According to r²SCAN, Ca2ZnSi3 (Fmmm) has a reflection dip wavelength λ_dip of 620 nm and a reflectance at the dip minimum of 28 %.

According to r²SCAN, GaPd₄Sc₂Y (R3̄m) has a bare intraband plasma frequency ħω_p of 3.56 eV, a minimum unscreened plasma energy over polarizations of 3.50 eV, a lowest plasmon energy of 11.83 eV, a plasmonic quality factor −ε1/ε2 at 633 nm of 0.48, a percentage of solar radiation absorbed by an opaque slab of 41 % and a visible transmittance T_vis at a film thickness of 10 nm of 41 %.

According to r²SCAN, CuZrGeSb (P4/nmm) has a product of resistivity and electron mean free path along the least favourable axis of 109 ×10⁻¹⁶ Ω m².

According to r²SCAN, Al₄Ti₂C₅ (R3̄m) has a bulk elastic modulus of 200 GPa.